1. amorphous Al2O3 with 7.2 F per nm², top Al atom (originally bonded to 2 O and 2 F) carrying 1 H (the surface has 1 F fewer), 1.11 nm² cell: r2SCAN+rVV10 (remark: one patch of a glass that a learned potential made; the surface is metastable, as it has a lower form) Bader charge on Al 2.50 e, displacement of the Al atom toward the vacuum 0.05 Å, d_min(Al–surface) 1.77 Å, no. of Al-surface bonds left 3